Relaxed structures from a DFT study of the etch step (*N)SiF3 + HCl(g) → *NH + SiClF3(g) (HCl breaking the last Si-N back bond; once the site has reacted with 2 HF) on amorphous Si3N4 with 4.3 NH2 and 4.3 NH per nm²

They can include metastable forms, forms that only their symmetry keeps from distorting, and reference structures, such as a clean host or a free molecule. Many lattices were held, and may come from another functional. Learned potentials proposed many of the starting structures, and made any amorphous part.

A slab (3 F, 28 H, 45 N and 31 Si atoms), relaxed in r2SCAN+rVV10 with the first 39 atoms held:
107
Lattice="10.7284 0 0 0.5929 10.8538 0 0 0 25" pbc="T T F"
H 2.188 4.547 6
H 5.754 2.33 6.18
H 10.494 4.261 6.169
H 3.997 7.335 6.398
H 6.981 8.052 6.418
H 3.483 2.948 6.589
H 6.258 10.457 6.727
H 5.228 4.859 6.786
Si 1.007 4.577 6.898
H 1.956 8.568 7.009
H 10.335 1.802 7.179
N 3.734 6.919 7.282
Si 5.192 1.868 7.478
N 3.711 2.662 7.536
N 8.811 6.255 7.483
H 2.967 10.382 7.474
N 5.474 0.144 7.553
H 8.732 0.884 7.606
H 11.187 8.916 7.608
N 0.959 6.191 7.706
Si 7.428 7.49 7.714
N 8.138 0.096 7.828
Si 4.791 5.75 7.882
Si 2.231 7.385 7.867
N 10.335 8.554 8.019
N 1.193 3.546 8.275
Si 10.277 6.88 8.401
N 3.258 10.443 8.433
Si 10.619 2.415 8.501
N 6.178 6.616 8.522
Si 6.697 0.455 8.707
N 6.376 2.136 8.839
Si 2.889 3.427 8.774
Si 9.291 9.658 8.783
Si 8.696 4.95 8.914
N 7.897 8.588 8.904
N 9.094 3.269 8.985
N 3.942 4.813 9.137
N 2.371 7.853 9.543
Si 2.24 0.794 9.611
N 0.53 1.146 9.565
Si 3.464 9.259 9.64
Si 7.522 3.034 9.781
N 9.793 5.95 9.779
N 7.258 4.741 9.876
N 3.085 2.246 10.01
N 4.963 8.64 9.998
Si 6.621 8.938 10.02
Si 6.393 6.192 10.212
N 9.641 10.548 10.286
N 7.076 10.55 10.362
Si 3.929 5.035 10.837
N 3.352 10.56 10.82
Si 10.515 0.267 10.907
Si 1.995 7.062 11.101
N 6.892 7.63 11.145
N 4.991 6.237 11.239
N 8.029 2.49 11.332
N 2.327 5.335 11.309
Si 10.056 5.746 11.438
Si 8.424 10.389 11.486
N 4.635 3.702 11.626
Si 4.77 7.921 11.631
N 0.909 9.668 11.627
Si 3.573 2.41 11.667
N 0.391 7.054 11.669
N 10.567 4.137 11.84
H 7.229 2.425 11.957
N 3.045 8.004 12.156
N 8.903 8.82 12.225
N 10.486 1.36 12.273
Si 9.504 2.803 12.259
Si 10.565 8.53 12.346
Si 4.137 10.593 12.344
Si 1.464 4.291 12.437
H 5.105 3.989 12.476
N 8.736 6.043 12.488
Si 7.869 7.493 12.542
N 4.424 1.186 12.555
N 2.157 2.695 12.599
N 5.162 9.257 12.711
H 6.109 9.606 12.836
Si 2.011 9.273 12.903
N 7.546 0.265 13.008
H 8.589 5.335 13.197
H 7.721 1.222 13.277
Si 1.202 1.395 13.271
N 2.756 10.744 13.396
H 8.495 10.525 13.747
N 8.838 3.034 13.83
N 0.716 8.659 13.862
H 7.924 3.417 14.006
N 1.489 5.103 13.957
N 6.983 7.425 14.001
Si 4.891 1.545 14.129
F 5.985 2.698 14.132
H 2.272 5.727 14.111
H 6.259 8.087 14.243
H 0.805 7.844 14.456
H 9.47 3.133 14.611
N 0.69 1.907 14.837
H 1.336 4.525 14.774
H 7.462 7.088 14.823
F 5.434 0.318 14.948
F 3.764 2.152 15.065
H 10.711 1.306 15.247
H 1.459 1.982 15.494

A slab (1 Cl, 3 F, 29 H, 45 N and 31 Si atoms), relaxed in r2SCAN+rVV10 with the first 39 atoms held:
109
Lattice="10.7284 0 0 0.5929 10.8538 0 0 0 25" pbc="T T F"
H 2.188 4.547 6
H 5.754 2.33 6.18
H 10.494 4.261 6.169
H 3.997 7.335 6.398
H 6.981 8.052 6.418
H 3.483 2.948 6.589
H 6.258 10.457 6.727
H 5.228 4.859 6.786
Si 1.007 4.577 6.898
H 1.956 8.568 7.009
H 10.335 1.802 7.179
N 3.734 6.919 7.282
Si 5.192 1.868 7.478
N 3.711 2.662 7.536
N 8.811 6.255 7.483
H 2.967 10.382 7.474
N 5.474 0.144 7.553
H 8.732 0.884 7.606
H 11.187 8.916 7.608
N 0.959 6.191 7.706
Si 7.428 7.49 7.714
N 8.138 0.096 7.828
Si 4.791 5.75 7.882
Si 2.231 7.385 7.867
N 10.335 8.554 8.019
N 1.193 3.546 8.275
Si 10.277 6.88 8.401
N 3.258 10.443 8.433
Si 10.619 2.415 8.501
N 6.178 6.616 8.522
Si 6.697 0.455 8.707
N 6.376 2.136 8.839
Si 2.889 3.427 8.774
Si 9.291 9.658 8.783
Si 8.696 4.95 8.914
N 7.897 8.588 8.904
N 9.094 3.269 8.985
N 3.942 4.813 9.137
N 2.371 7.853 9.543
Si 2.237 0.795 9.612
N 0.526 1.148 9.572
Si 3.457 9.259 9.642
Si 7.524 3.035 9.786
N 9.795 5.953 9.78
N 7.255 4.742 9.87
N 3.086 2.245 10.009
N 4.955 8.64 9.997
Si 6.61 8.936 10.008
Si 6.394 6.194 10.213
N 7.064 10.547 10.347
N 9.627 10.555 10.289
Si 3.925 5.04 10.835
N 3.343 10.562 10.827
Si 10.503 0.27 10.911
Si 1.991 7.061 11.098
N 6.881 7.642 11.147
N 4.992 6.237 11.237
N 2.319 5.338 11.289
N 8.015 2.554 11.37
Si 10.048 5.753 11.446
Si 8.402 10.357 11.474
N 4.621 3.711 11.642
Si 4.783 7.92 11.634
N 0.906 9.666 11.615
Si 3.563 2.415 11.669
N 0.393 7.053 11.692
N 10.581 4.152 11.847
H 7.246 2.801 11.995
N 3.047 8.003 12.151
N 8.901 8.82 12.236
N 10.456 1.36 12.281
Si 9.508 2.837 12.271
Si 4.154 10.597 12.336
Si 1.479 4.301 12.443
Si 10.561 8.532 12.359
H 5.054 4.015 12.507
N 8.724 6.042 12.486
N 4.418 1.196 12.561
N 2.14 2.689 12.591
Si 7.861 7.489 12.551
N 5.164 9.263 12.709
Si 2.015 9.267 12.881
H 6.11 9.605 12.869
N 7.441 0.251 12.953
H 7.278 1.236 13.018
H 8.512 5.275 13.127
Si 1.177 1.408 13.272
N 2.76 10.742 13.403
N 8.9 3.31 13.818
H 8.513 10.738 13.763
N 0.716 8.706 13.859
N 1.579 5.069 13.969
N 6.964 7.416 13.995
Si 4.874 1.564 14.138
F 6.037 2.65 14.133
H 2.1 5.93 14.052
H 8.181 2.775 14.285
H 6.271 8.086 14.292
H 9.637 3.515 14.485
H 0.774 7.989 14.57
H 1.644 4.506 14.804
H 7.371 6.925 14.778
N 0.708 1.887 14.851
F 5.377 0.324 14.956
F 3.759 2.235 15.034
H 3.003 10.371 15.087
H 10.675 1.351 15.251
H 1.467 1.901 15.525
Cl 3.131 9.975 16.362

A slab (1 Cl, 3 F, 29 H, 45 N and 31 Si atoms), relaxed in r2SCAN+rVV10 with the first 39 atoms held:
109
Lattice="10.7284 0 0 0.5929 10.8538 0 0 0 25" pbc="T T F"
H 2.188 4.547 6
H 5.754 2.33 6.18
H 10.494 4.261 6.169
H 3.997 7.335 6.398
H 6.981 8.052 6.418
H 3.483 2.948 6.589
H 6.258 10.457 6.727
H 5.228 4.859 6.786
Si 1.007 4.577 6.898
H 1.956 8.568 7.009
H 10.335 1.802 7.179
N 3.734 6.919 7.282
Si 5.192 1.868 7.478
N 3.711 2.662 7.536
N 8.811 6.255 7.483
H 2.967 10.382 7.474
N 5.474 0.144 7.553
H 8.732 0.884 7.606
H 11.187 8.916 7.608
N 0.959 6.191 7.706
Si 7.428 7.49 7.714
N 8.138 0.096 7.828
Si 4.791 5.75 7.882
Si 2.231 7.385 7.867
N 10.335 8.554 8.019
N 1.193 3.546 8.275
Si 10.277 6.88 8.401
N 3.258 10.443 8.433
Si 10.619 2.415 8.501
N 6.178 6.616 8.522
Si 6.697 0.455 8.707
N 6.376 2.136 8.839
Si 2.889 3.427 8.774
Si 9.291 9.658 8.783
Si 8.696 4.95 8.914
N 7.897 8.588 8.904
N 9.094 3.269 8.985
N 3.942 4.813 9.137
N 2.371 7.853 9.543
Si 2.237 0.784 9.624
N 0.519 1.139 9.581
Si 3.479 9.254 9.63
Si 7.539 3.019 9.793
N 9.802 5.945 9.77
N 7.26 4.72 9.876
N 3.082 2.236 10.007
N 4.96 8.606 10.02
Si 6.627 8.89 10.049
Si 6.424 6.182 10.212
N 9.586 10.573 10.329
N 7.02 10.54 10.372
Si 3.934 5.056 10.836
N 3.388 10.548 10.819
Si 10.485 0.28 10.922
Si 1.942 7.061 11.087
N 7.051 7.558 11.064
N 8.077 2.466 11.34
N 2.321 5.35 11.287
N 5.018 6.246 11.255
Si 10.041 5.749 11.432
Si 8.331 10.419 11.5
N 4.622 3.715 11.601
Si 4.657 7.894 11.626
N 0.887 9.674 11.615
Si 3.597 2.412 11.66
N 11.07 7.086 11.669
N 10.617 4.148 11.791
H 7.308 2.584 12.003
N 2.979 7.97 12.166
N 10.458 1.354 12.312
Si 9.543 2.86 12.251
N 8.846 8.917 12.347
Si 4.186 10.579 12.342
H 5.146 3.931 12.439
Si 1.496 4.288 12.426
Si 10.524 8.564 12.369
N 8.729 6.023 12.483
Si 7.871 7.482 12.547
N 2.169 2.672 12.598
N 5.224 9.229 12.579
N 4.426 1.202 12.67
Si 1.996 9.284 12.889
N 7.382 0.409 13.136
H 8.664 5.323 13.227
H 8.24 0.937 13.343
Si 1.208 1.379 13.287
F 6.39 2.814 13.409
N 2.78 10.729 13.377
H 3.922 1.489 13.522
H 5.448 9.073 13.555
N 9.031 3.379 13.81
H 8.085 10.45 13.751
N 0.694 8.712 13.862
N 1.547 5.069 13.953
H 2.147 5.877 14.042
N 6.989 7.429 14.01
Si 6.045 1.435 14.235
H 8.299 2.948 14.354
H 9.825 3.558 14.418
H 6.964 6.553 14.512
H 0.748 7.965 14.541
H 6.95 8.212 14.647
H 1.579 4.495 14.784
N 0.758 1.884 14.866
F 4.81 2.187 15.016
Cl 6.049 10.437 15.234
H 10.675 1.428 15.267
F 7.232 1.675 15.334
H 1.511 1.85 15.544

A slab (1 Cl, 3 F, 29 H, 45 N and 31 Si atoms), relaxed in r2SCAN+rVV10 with the first 39 atoms held:
109
Lattice="10.7284 0 0 0.5929 10.8538 0 0 0 25" pbc="T T F"
H 2.188 4.547 6
H 5.754 2.33 6.18
H 10.494 4.261 6.169
H 3.997 7.335 6.398
H 6.981 8.052 6.418
H 3.483 2.948 6.589
H 6.258 10.457 6.727
H 5.228 4.859 6.786
Si 1.007 4.577 6.898
H 1.956 8.568 7.009
H 10.335 1.802 7.179
N 3.734 6.919 7.282
Si 5.192 1.868 7.478
N 3.711 2.662 7.536
N 8.811 6.255 7.483
H 2.967 10.382 7.474
N 5.474 0.144 7.553
H 8.732 0.884 7.606
H 11.187 8.916 7.608
N 0.959 6.191 7.706
Si 7.428 7.49 7.714
N 8.138 0.096 7.828
Si 4.791 5.75 7.882
Si 2.231 7.385 7.867
N 10.335 8.554 8.019
N 1.193 3.546 8.275
Si 10.277 6.88 8.401
N 3.258 10.443 8.433
Si 10.619 2.415 8.501
N 6.178 6.616 8.522
Si 6.697 0.455 8.707
N 6.376 2.136 8.839
Si 2.889 3.427 8.774
Si 9.291 9.658 8.783
Si 8.696 4.95 8.914
N 7.897 8.588 8.904
N 9.094 3.269 8.985
N 3.942 4.813 9.137
N 2.371 7.853 9.543
Si 2.235 0.786 9.621
N 0.514 1.137 9.575
Si 3.465 9.258 9.639
Si 7.525 3.039 9.786
N 7.245 4.73 9.846
N 9.808 5.944 9.774
N 3.053 2.255 9.999
N 4.958 8.633 10.045
Si 6.624 8.885 10.049
Si 6.414 6.189 10.206
N 9.614 10.554 10.331
N 7.077 10.507 10.39
Si 3.935 5.073 10.838
N 3.323 10.531 10.821
Si 10.51 0.275 10.926
Si 1.953 7.069 11.097
N 7.059 7.548 11.055
N 2.321 5.361 11.276
N 5.014 6.269 11.252
N 8.02 2.668 11.427
Si 10.055 5.746 11.433
Si 8.393 10.265 11.497
Si 3.596 2.424 11.634
N 4.622 3.753 11.651
N 11.089 7.068 11.716
Si 4.662 7.919 11.655
N 0.881 9.675 11.655
N 10.644 4.165 11.826
H 7.324 3.16 11.996
N 4.514 1.161 12.244
N 2.985 7.988 12.166
N 10.467 1.379 12.308
Si 9.566 2.903 12.289
Si 4.217 10.617 12.307
Si 1.533 4.309 12.447
Si 10.556 8.541 12.427
N 8.873 8.821 12.357
H 7.565 1.397 12.534
N 8.711 5.967 12.46
Si 7.861 7.427 12.543
N 2.195 2.703 12.618
H 4.942 4.028 12.575
N 5.224 9.244 12.63
Si 2.036 9.317 12.901
N 7.753 0.48 12.99
H 5.068 1.453 13.043
H 8.779 0.536 13.173
H 8.694 5.304 13.238
Si 1.251 1.406 13.288
N 2.824 10.768 13.378
H 5.43 9.057 13.605
N 8.964 3.358 13.84
N 0.75 8.74 13.888
N 1.716 5.059 13.971
N 6.932 7.4 13.981
H 1.572 6.056 14.052
F 6.269 2.006 14.187
H 8.088 3.018 14.212
H 6.732 6.494 14.382
H 9.661 3.354 14.577
Si 7.025 0.578 14.701
H 7.201 8.052 14.71
H 0.757 8.179 14.725
H 1.428 4.564 14.803
N 0.729 1.891 14.857
F 6.191 10.747 14.948
H 10.702 1.341 15.256
H 1.478 1.928 15.54
Cl 8.686 9.723 15.455
F 7.816 1.475 15.781

A slab (1 Cl, 3 F, 29 H, 45 N and 31 Si atoms), relaxed in r2SCAN+rVV10 with the first 39 atoms held:
109
Lattice="10.7284 0 0 0.5929 10.8538 0 0 0 25" pbc="T T F"
H 2.188 4.547 6
H 5.754 2.33 6.18
H 10.494 4.261 6.169
H 3.997 7.335 6.398
H 6.981 8.052 6.418
H 3.483 2.948 6.589
H 6.258 10.457 6.727
H 5.228 4.859 6.786
Si 1.007 4.577 6.898
H 1.956 8.568 7.009
H 10.335 1.802 7.179
N 3.734 6.919 7.282
Si 5.192 1.868 7.478
N 3.711 2.662 7.536
N 8.811 6.255 7.483
H 2.967 10.382 7.474
N 5.474 0.144 7.553
H 8.732 0.884 7.606
H 11.187 8.916 7.608
N 0.959 6.191 7.706
Si 7.428 7.49 7.714
N 8.138 0.096 7.828
Si 4.791 5.75 7.882
Si 2.231 7.385 7.867
N 10.335 8.554 8.019
N 1.193 3.546 8.275
Si 10.277 6.88 8.401
N 3.258 10.443 8.433
Si 10.619 2.415 8.501
N 6.178 6.616 8.522
Si 6.697 0.455 8.707
N 6.376 2.136 8.839
Si 2.889 3.427 8.774
Si 9.291 9.658 8.783
Si 8.696 4.95 8.914
N 7.897 8.588 8.904
N 9.094 3.269 8.985
N 3.942 4.813 9.137
N 2.371 7.853 9.543
Si 2.23 0.786 9.62
N 0.512 1.136 9.579
Si 3.472 9.256 9.633
Si 7.529 3.036 9.782
N 9.806 5.942 9.776
N 7.249 4.731 9.853
N 3.068 2.247 10.003
N 4.957 8.619 10.029
Si 6.624 8.89 10.042
Si 6.422 6.192 10.211
N 9.595 10.556 10.344
N 7.051 10.517 10.364
Si 3.931 5.076 10.834
N 3.353 10.541 10.816
Si 10.488 0.282 10.937
Si 1.941 7.07 11.091
N 7.059 7.562 11.066
N 2.315 5.361 11.276
N 5.016 6.265 11.252
N 8.045 2.599 11.378
Si 10.039 5.753 11.439
Si 8.355 10.319 11.523
Si 3.584 2.434 11.642
N 4.622 3.749 11.64
Si 4.653 7.912 11.635
N 11.075 7.079 11.702
N 0.885 9.683 11.656
N 10.617 4.169 11.847
H 7.273 2.842 12
N 2.98 7.982 12.16
N 10.473 1.385 12.304
Si 9.544 2.878 12.276
Si 4.198 10.614 12.314
N 4.491 1.196 12.396
Si 1.514 4.316 12.447
Si 10.549 8.556 12.42
N 8.871 8.87 12.387
H 4.969 4.037 12.549
N 8.708 5.996 12.481
H 6.416 0.928 12.587
N 2.188 2.713 12.615
Si 7.866 7.465 12.558
N 5.208 9.241 12.602
Si 2.03 9.308 12.899
N 7.267 0.466 12.955
H 7.973 1.199 12.985
Si 1.234 1.416 13.281
H 8.686 5.328 13.252
H 4.621 1.502 13.362
N 2.809 10.765 13.382
H 5.413 9.063 13.575
N 8.912 3.293 13.833
N 0.759 8.703 13.884
N 1.712 5.077 13.966
H 1.632 6.084 14.004
N 6.97 7.403 14.013
H 7.995 3.018 14.155
H 6.922 6.521 14.501
F 6.39 1.947 14.648
H 9.584 3.217 14.589
H 0.796 8.064 14.664
H 6.976 8.172 14.665
N 0.767 1.964 14.846
H 1.317 4.64 14.787
F 6.414 10.171 14.826
Si 6.939 0.449 14.993
Cl 9.478 10.703 15.248
H 0.094 1.378 15.33
H 1.552 2.128 15.467
F 6.684 0.659 16.577

A slab (1 Cl, 3 F, 29 H, 45 N and 31 Si atoms), relaxed in r2SCAN+rVV10 with the first 39 atoms held:
109
Lattice="10.7284 0 0 0.5929 10.8538 0 0 0 25" pbc="T T F"
H 2.188 4.547 6
H 5.754 2.33 6.18
H 10.494 4.261 6.169
H 3.997 7.335 6.398
H 6.981 8.052 6.418
H 3.483 2.948 6.589
H 6.258 10.457 6.727
H 5.228 4.859 6.786
Si 1.007 4.577 6.898
H 1.956 8.568 7.009
H 10.335 1.802 7.179
N 3.734 6.919 7.282
Si 5.192 1.868 7.478
N 3.711 2.662 7.536
N 8.811 6.255 7.483
H 2.967 10.382 7.474
N 5.474 0.144 7.553
H 8.732 0.884 7.606
H 11.187 8.916 7.608
N 0.959 6.191 7.706
Si 7.428 7.49 7.714
N 8.138 0.096 7.828
Si 4.791 5.75 7.882
Si 2.231 7.385 7.867
N 10.335 8.554 8.019
N 1.193 3.546 8.275
Si 10.277 6.88 8.401
N 3.258 10.443 8.433
Si 10.619 2.415 8.501
N 6.178 6.616 8.522
Si 6.697 0.455 8.707
N 6.376 2.136 8.839
Si 2.889 3.427 8.774
Si 9.291 9.658 8.783
Si 8.696 4.95 8.914
N 7.897 8.588 8.904
N 9.094 3.269 8.985
N 3.942 4.813 9.137
N 2.371 7.853 9.543
Si 2.238 0.789 9.622
N 0.521 1.141 9.578
Si 3.472 9.257 9.635
Si 7.527 3.034 9.779
N 9.809 5.941 9.781
N 7.251 4.733 9.858
N 3.07 2.252 10.009
N 4.958 8.623 10.036
Si 6.625 8.904 10.039
Si 6.419 6.194 10.213
N 7.053 10.529 10.346
N 9.61 10.543 10.317
Si 3.928 5.07 10.834
N 3.365 10.545 10.82
Si 10.492 0.269 10.917
Si 1.949 7.06 11.092
N 7.031 7.576 11.08
N 8.056 2.556 11.346
N 2.308 5.345 11.274
N 5.011 6.26 11.254
Si 10.033 5.742 11.449
Si 8.361 10.36 11.502
Si 3.587 2.433 11.65
N 4.621 3.749 11.642
Si 4.673 7.913 11.643
N 0.909 9.673 11.628
N 11.089 7.058 11.722
N 10.589 4.151 11.88
H 7.275 2.645 11.99
N 2.988 7.975 12.163
N 10.479 1.355 12.304
Si 9.52 2.828 12.274
N 8.906 8.866 12.33
Si 4.217 10.617 12.316
N 4.502 1.197 12.383
Si 1.5 4.304 12.446
Si 10.564 8.556 12.387
H 4.997 4.046 12.536
N 8.699 6.006 12.484
Si 7.89 7.495 12.541
N 2.183 2.708 12.624
N 5.206 9.244 12.627
H 6.689 1.098 12.793
N 7.324 0.328 12.944
Si 2.041 9.309 12.884
H 8.601 5.304 13.216
Si 1.236 1.4 13.268
H 4.712 1.48 13.339
N 2.819 10.763 13.385
H 8.111 0.584 13.528
H 5.485 9.07 13.583
N 8.857 3.237 13.833
N 0.742 8.745 13.883
N 1.712 5.067 13.971
H 1.613 6.072 14.001
N 7.024 7.506 14.03
H 8.068 2.707 14.181
H 9.568 3.262 14.558
H 6.985 6.645 14.556
H 0.809 8.039 14.603
H 7.161 8.29 14.65
N 0.733 1.912 14.848
H 1.297 4.633 14.785
H 0.085 1.274 15.299
F 6.449 1.664 15.42
H 1.508 2.066 15.485
F 6.108 10.142 15.564
Cl 9.023 10.379 16.025
Si 6.585 0.276 16.147
F 6.212 0.523 17.65

A slab (1 Cl, 3 F, 29 H, 45 N and 31 Si atoms), relaxed in r2SCAN+rVV10 with the first 39 atoms held:
109
Lattice="10.7284 0 0 0.5929 10.8538 0 0 0 25" pbc="T T F"
H 2.188 4.547 6
H 5.754 2.33 6.18
H 10.494 4.261 6.169
H 3.997 7.335 6.398
H 6.981 8.052 6.418
H 3.483 2.948 6.589
H 6.258 10.457 6.727
H 5.228 4.859 6.786
Si 1.007 4.577 6.898
H 1.956 8.568 7.009
H 10.335 1.802 7.179
N 3.734 6.919 7.282
Si 5.192 1.868 7.478
N 3.711 2.662 7.536
N 8.811 6.255 7.483
H 2.967 10.382 7.474
N 5.474 0.144 7.553
H 8.732 0.884 7.606
H 11.187 8.916 7.608
N 0.959 6.191 7.706
Si 7.428 7.49 7.714
N 8.138 0.096 7.828
Si 4.791 5.75 7.882
Si 2.231 7.385 7.867
N 10.335 8.554 8.019
N 1.193 3.546 8.275
Si 10.277 6.88 8.401
N 3.258 10.443 8.433
Si 10.619 2.415 8.501
N 6.178 6.616 8.522
Si 6.697 0.455 8.707
N 6.376 2.136 8.839
Si 2.889 3.427 8.774
Si 9.291 9.658 8.783
Si 8.696 4.95 8.914
N 7.897 8.588 8.904
N 9.094 3.269 8.985
N 3.942 4.813 9.137
N 2.371 7.853 9.543
Si 2.237 0.794 9.612
N 0.526 1.147 9.571
Si 3.458 9.259 9.642
Si 7.524 3.035 9.786
N 9.795 5.953 9.78
N 7.254 4.741 9.869
N 3.087 2.244 10.009
N 4.955 8.64 9.997
Si 6.611 8.936 10.008
Si 6.394 6.194 10.213
N 7.064 10.547 10.348
N 9.628 10.555 10.289
Si 3.925 5.04 10.835
N 3.343 10.562 10.827
Si 10.503 0.27 10.911
Si 1.991 7.06 11.097
N 6.881 7.642 11.147
N 4.993 6.236 11.237
N 2.319 5.337 11.287
N 8.017 2.553 11.371
Si 10.048 5.753 11.445
Si 8.403 10.358 11.474
N 4.622 3.71 11.64
Si 4.783 7.919 11.634
N 0.906 9.667 11.616
Si 3.564 2.414 11.668
N 0.393 7.053 11.692
N 10.582 4.152 11.846
H 7.248 2.795 11.997
N 3.047 8.002 12.15
N 8.901 8.819 12.235
N 10.457 1.36 12.281
Si 9.51 2.837 12.271
Si 4.154 10.597 12.336
Si 1.479 4.301 12.442
Si 10.561 8.532 12.358
H 5.062 4.013 12.501
N 8.723 6.04 12.483
N 4.419 1.196 12.559
N 2.142 2.689 12.592
Si 7.861 7.488 12.551
N 5.164 9.263 12.708
Si 2.015 9.267 12.881
H 6.11 9.603 12.87
N 7.448 0.251 12.956
H 7.293 1.237 13.027
H 8.513 5.274 13.126
Si 1.178 1.408 13.273
N 2.761 10.742 13.402
N 8.902 3.313 13.818
H 8.52 10.731 13.763
N 0.716 8.704 13.858
N 1.578 5.068 13.971
H 2.103 5.927 14.048
N 6.966 7.415 13.996
Si 4.88 1.567 14.133
F 6.046 2.65 14.123
H 8.189 2.776 14.291
H 6.27 8.082 14.293
H 9.64 3.531 14.48
H 0.775 7.983 14.565
H 1.679 4.495 14.797
H 7.37 6.921 14.778
N 0.71 1.887 14.852
F 5.381 0.329 14.955
F 3.769 2.245 15.028
H 3.007 10.379 15.079
H 10.67 1.357 15.25
H 1.466 1.895 15.528
Cl 3.14 9.992 16.359

A slab (1 Cl, 3 F, 29 H, 45 N and 31 Si atoms), relaxed in r2SCAN+rVV10 with the first 39 atoms held:
109
Lattice="10.7284 0 0 0.5929 10.8538 0 0 0 25" pbc="T T F"
H 2.188 4.547 6
H 5.754 2.33 6.18
H 10.494 4.261 6.169
H 3.997 7.335 6.398
H 6.981 8.052 6.418
H 3.483 2.948 6.589
H 6.258 10.457 6.727
H 5.228 4.859 6.786
Si 1.007 4.577 6.898
H 1.956 8.568 7.009
H 10.335 1.802 7.179
N 3.734 6.919 7.282
Si 5.192 1.868 7.478
N 3.711 2.662 7.536
N 8.811 6.255 7.483
H 2.967 10.382 7.474
N 5.474 0.144 7.553
H 8.732 0.884 7.606
H 11.187 8.916 7.608
N 0.959 6.191 7.706
Si 7.428 7.49 7.714
N 8.138 0.096 7.828
Si 4.791 5.75 7.882
Si 2.231 7.385 7.867
N 10.335 8.554 8.019
N 1.193 3.546 8.275
Si 10.277 6.88 8.401
N 3.258 10.443 8.433
Si 10.619 2.415 8.501
N 6.178 6.616 8.522
Si 6.697 0.455 8.707
N 6.376 2.136 8.839
Si 2.889 3.427 8.774
Si 9.291 9.658 8.783
Si 8.696 4.95 8.914
N 7.897 8.588 8.904
N 9.094 3.269 8.985
N 3.942 4.813 9.137
N 2.371 7.853 9.543
Si 2.238 0.796 9.611
N 0.527 1.141 9.562
Si 3.459 9.259 9.644
Si 7.524 3.033 9.788
N 9.787 5.968 9.778
N 7.257 4.741 9.875
N 3.081 2.248 10.013
N 4.957 8.641 9.995
Si 6.613 8.937 10.01
Si 6.393 6.193 10.211
N 9.635 10.547 10.288
N 7.071 10.547 10.353
Si 3.923 5.037 10.837
N 3.346 10.564 10.828
Si 10.513 0.263 10.908
Si 1.997 7.055 11.104
N 6.88 7.64 11.147
N 4.991 6.235 11.234
N 2.318 5.328 11.294
N 8.022 2.547 11.371
Si 10.044 5.757 11.434
Si 8.413 10.359 11.476
N 4.615 3.709 11.646
Si 4.785 7.919 11.631
N 0.912 9.657 11.619
Si 3.553 2.416 11.677
N 0.401 7.039 11.718
N 10.572 4.152 11.788
H 7.259 2.782 12.007
N 3.053 8.004 12.146
Si 9.53 2.831 12.245
N 8.907 8.813 12.235
N 10.472 1.365 12.261
Si 4.168 10.6 12.333
Si 1.452 4.275 12.426
Si 10.565 8.53 12.37
H 5.062 4.012 12.503
N 8.731 6.045 12.49
Si 7.86 7.491 12.55
N 4.427 1.201 12.553
N 2.128 2.681 12.606
N 5.173 9.262 12.703
Si 2.027 9.263 12.885
H 6.119 9.597 12.874
N 7.483 0.253 12.964
H 7.343 1.24 13.044
H 8.45 5.258 13.072
Si 1.169 1.368 13.306
N 2.784 10.732 13.407
N 9.002 3.322 13.815
H 8.567 10.726 13.761
N 0.725 8.712 13.86
N 1.405 4.919 14.021
N 6.962 7.412 13.993
Si 4.925 1.582 14.115
F 6.12 2.635 14.078
H 1.391 5.925 14.128
H 9.669 3.879 14.338
H 6.25 8.068 14.281
H 8.412 2.775 14.424
H 2.037 4.501 14.691
H 0.757 8.106 14.665
H 7.376 6.941 14.784
F 5.398 0.34 14.946
N 0.684 1.57 14.909
F 3.844 2.307 15.009
H 3.096 10.275 15.044
H 10.652 2.168 15.18
H 1.292 1.325 15.676
Cl 3.278 9.788 16.284
